Calculated properties

Q: What does r²SCAN+rVV10 give for PdNi2InSb [P3m1]?
A: The formation energy is -0.25 eV/atom.

Task: estimate the PBEsol result for ordered Cu2SiS2Te0.5Se0.5 [Cm, no. 8].
Answer: formation energy -0.38 eV/atom

Q: What does PBEsol give for Be4CdSSe4 [Imm2, no. 44]?
A: The formation energy is -0.76 eV/atom.

Q: What does PET-OMAD-S (machine-learned potential) give for Y2C [P-3m1, no. 164]?
A: The formation energy is -0.32 eV/atom.

Task: estimate the HSE06 result for ordered CuGaTe1.5S0.5 [C2, no. 5].
Answer: formation energy -0.48 eV/atom

Q: What does BEEF-vdW give for KNbSe2 [P63/mmc]?
A: The formation energy is -0.97 eV/atom.

Q: What does SCAN+rVV10 give for Ga2Se5 [I4/m, no. 87]?
A: The formation energy is -0.41 eV/atom.

Task: estimate the revTPSS result for TaReS3Se [P3m1, no. 156] (remark: doubtful: it includes the strain energy of another functional's geometry).
Answer: formation energy -0.59 eV/atom

Task: estimate the r2SCAN result for HfTi3CN2 [Imm2].
Answer: formation energy -1.42 eV/atom

Task: estimate the HSE06 result for Tl2Ga2AlSb5 [R3m].
Answer: formation energy -0.09 eV/atom

Task: estimate the PBEsol result for NaBaScWO6 [F-43m, no. 216].
Answer: formation energy -2.82 eV/atom

Q: What does LDA give for ZnIn3PTeSe3 [P1, no. 1] (remark: doubtful: it includes the strain energy of another functional's geometry)?
A: The formation energy is -0.43 eV/atom.

Q: What does PBEsol give for Zn6Te5O [Pm, no. 6]?
A: The formation energy is -0.43 eV/atom.

Task: estimate the LAK result for MgNiPdAl [I4/mmm, no. 139] (remark: doubtful: it includes the strain energy of another functional's geometry).
Answer: formation energy -0.51 eV/atom

Q: What does PBEsol give for ordered Cs0.5K0.5CdCl2Br [I4/mmm, no. 139]?
A: The formation energy is -1.44 eV/atom.

Task: estimate the SevenNet-0 (machine-learned potential) result for Zr2NbSb [Ama2, no. 40].
Answer: formation energy -0.33 eV/atom

Task: estimate the r²SCAN+rVV10 result for ordered Mg0.5Cd0.5CuO2 [R3m, no. 160] (remark: doubtful: it includes the strain energy of another functional's geometry).
Answer: formation energy -1.24 eV/atom

Q: What does PBEsol give for Cd2HgZn2S5 [R3m]?
A: The formation energy is -0.60 eV/atom.

Q: What does PET-OMat-S (machine-learned potential) give for KRuSe2 [R3m, no. 160]?
A: The formation energy is -0.49 eV/atom.

Q: What does PBEsol give for ScRu2P2 [I4/mmm, no. 139]?
A: The formation energy is -1.03 eV/atom.

Task: estimate the HSE06 result for ordered SnS0.2Se0.6Te0.2 [R3m, no. 160] (remark: doubtful: it includes the strain energy of another functional's geometry).
Answer: formation energy -0.36 eV/atom

Task: estimate the LDA result for TlGaSSe [P63mc, no. 186].
Answer: formation energy -0.37 eV/atom

Q: What does PBEsol give for HgAlTeI [P3m1] (remark: doubtful: it relaxed to a cell whose proportions differ from the given one's by over 8%)?
A: The formation energy is -0.37 eV/atom.

Q: What does r2SCAN give for In3Al3As3N2Sb [Cm, no. 8]?
A: The formation energy is -0.35 eV/atom.